Simulation summary

amorphous oxide of Ga and Zn in the atomic ratio 1:1, O atom (of a hydroxyl; neighbours Ga at 1.98 Å (which has 5 O), Zn at 1.98 Å (4 O), Zn at 2.00 Å (4 O); H at 1.019 Å; 1.02 Å from the defect) at interstitial H (charge +1; as a hydroxyl; nearest metals Zn at 2.3 Å, Ga at 2.3 Å, Zn at 2.4 Å, Ga at 2.6 Å and Ga at 2.6 Å), 1 eV broadening, energies calibrated against the measured ZnO peak
functional: r²SCAN with half a core hole
remark: such values missed their lab check; a learned potential made the glass
O K-edge absorption onset at a cross section of 0.25 Mb: 534.14 eV
E_centroid (O K-edge XAS, 528–548 eV): 540.78 eV
E_peak (O K-edge XAS, peak 1 of 3): 538.8 eV
O K-edge XAS peak position (peak 2 of 3): 541.5 eV
oxygen K-edge NEXAFS peak position (3rd peak out of 3): 546.4 eV

SiH2I2 on nickel-terminated δ-Ni2Si(100) (axes b < a < c) with a pre-existing CO coverage of 5.7 per nm², cell cross-section 1.05 nm^2
functional: optB88-vdW//rev-vdW-DF2
remark: the same calculation in rev-vdW-DF2 missed its lab check on clean surfaces; the layer rearranges into a higher form than its reference, and a lower one may exist; it may split as it lands
Ead (negative = bound): -1.67 eV

the second intermediate in the aqueous cleavage of the Sn-O bond of Sn(OH)-OSnOH (a cluster model of SnO) by HF2⁻, 3 further explicit waters, etchant at 1 mol/L, a path on which the metal first binds the new group; at this point: with the bond whole and a new group other than water on the metal
functional: B3LYP-D4/C-PCM
Sn–O(leaving group) distance: 2.182 Å

mixed Cl/F-terminated Si(100)-(2×1) made by exchanging 6.8 Cl per nm² for F on dimers fully capped with one Cl per dimer atom, one impact of a neutral 25 eV Ar atom, incidence normal to the surface, impact site 0.1 Å from the uppermost Si atom, passing 0.59 Å from F sitting 1.5 Å above the top and 0.10 Å from Si sitting at the top, target at 0 K, taken at the strongest force on the projectile
functional: PBEsol on r²SCAN geometries
remark: not checked against measurements; one trajectory, not a mean
potential energy referenced to the undisturbed surface and a distant projectile: 8.01 eV

amorphous oxide of In and Zn in the atomic ratio 2:1, O atom (of a hydroxyl; neighbours In at 2.16 Å (which has 6 O), In at 2.17 Å (5 O), In at 2.33 Å (5 O); H at 0.990 Å; 0.99 Å from the defect) at interstitial H (charge +1; as a hydroxyl; nearest metals In at 2.6 Å, In at 2.6 Å, In at 2.7 Å, Zn at 2.8 Å and Zn at 2.9 Å)
functional: r2SCAN meta-GGA
remark: not checked against measurements; a learned potential made the glass; without the cell's charged background, about 0.2 eV higher per unit of positive charge; with the core hole its sign may differ
initial-state O 1s core-level binding energy shift relative to the O average in the defect-free film: 1.25 eV
initial-state ΔBE(O 1s) vs. the same atom without the defect: 1.71 eV

elementary step CoH(PF3)4* → Co(PF3)4* + H* on CoSi(100) (Co/Si termination, P precoverage 5.1 nm⁻²), cell cross-section 1.56 nm^2
functional: rev-vdW-DF2
length of the breaking Co-H bond in the transition state: 2.19 Å
absolute value of the transition-state imaginary frequency, frozen slab: 527 1/cm
total net Bader charge of the adsorbed species in the TS geometry: -0.45 e
change in forward activation energy on including zero-point energy: -0.13 eV

BH2 adsorbed on the Rh(111) surface with 1.9 preadsorbed acetylacetonate ligands per nm², 1.57 nm² cell, acac: acetylacetonate
functional: rev-vdW-DF2
remark: this method missed its lab check on clean surfaces; the clean surface's cell may differ in width
adsorption energy relative to that on the clean surface (positive = destabilized): 0.06 eV

W(NtBu)2(NMe2)2 adsorbed on hydroxylated wurtzite ZnO(0001), with 5.6 bridging OH per nm², adsorbed as the whole molecule, 0.69 per square nanometre
functional: rev-vdW-DF2//r²SCAN+rVV10
remark: not checked against measurements; the slab has an unscreened polarization field; a bond of the surface opens
energy of adsorption, negative when adsorption is favorable: -2.01 eV

N_i near the SiO2/Si3N4 interface, 1.7 Å from interface 1 in a-SiO2, bonded to 3 Si for q = +1 and to 2 Si for q = -3
functional: HSE06 hybrid DFT
remark: one site in one model; one charge is only metastable; includes a wider rearrangement of the stack; the defect moves or rebonds away from this site; not converged with the cell's size; this method missed its lab check
Et − Ev (+1/0), a-Si3N4: -0.11 eV
E_CBM(a-Si3N4) − ε(+1/0): 4.56 eV
Et − Ev (+1/0), a-SiO2: 2.30 eV
E_CBM(a-SiO2) − ε(+1/0): 5.18 eV

amorphous-phase Al2O3, θ(F) = 7.2 nm⁻², ligand transfer F* + AlCl2(CH3) → Cl* + AlFCl(CH3), which hands Cl to a top Al atom (originally bonded to 2 O and 2 F), 1.11 nm^2 surface supercell
functional: transition-state theory on ωB97M-V//r²SCAN+rVV10
remark: r2SCAN+rVV10 missed its lab check on barriers; a higher saddle may lie on the way; one patch of a glass that a learned potential made; the products lie above the transition state; the surface is metastable, as it has a lower form
log10 of the first-order rate constant in s⁻¹ for reaction of the adsorbed reactant at 150 °C: 5.1
log10 of the first-order rate constant in s⁻¹ for reaction of the adsorbed reactant at 250 °C: 6.5
log10 of the first-order rate constant in s⁻¹ for reaction of the adsorbed reactant at 350 °C: 7.5

the aqueous cleavage of the Si-N bond of Si(CH2SiH3)(OH)2-NHSiH3 (a cluster model of SiCN) by water (helped by NH3), 3 further explicit waters, etchant at 1 mol/L, associative path
functional: ωB97M-V/SMD//B3LYP-D4
remark: this method missed its lab check; ωB97M-V's Si-N barriers are far below those from measured etch rates
ΔE‡_elec(gas) contribution to ΔG‡ (25 °C): -32.4 kJ mol⁻¹
ΔΔG‡_solv (continuum model, 25 °C): 37.2 kJ mol⁻¹
zero-point energy contribution to the Gibbs free energy of activation at 25 °C: 9.1 kJ mol⁻¹
thermal enthalpy component of the free energy barrier at 25 °C: -5.8 kJ mol⁻¹
entropic contribution (−TΔS‡) to the Gibbs free energy of activation at 25 °C: 68.2 kJ mol⁻¹

regular Ge-Ge bond with 2 added H atoms near the nitrided GeO2/Ge(001) interface, distance from interface 2 into the Ge: 1.1 Å
functional: r2SCAN meta-GGA
remark: one site in one model; the passivant doesn't stay bonded at the defect; its depth differs with its charge; not checked against measurements
binding energy against dissociation into 2 free H atoms (positive = bound), with charge +2 conserved: 5.47 eV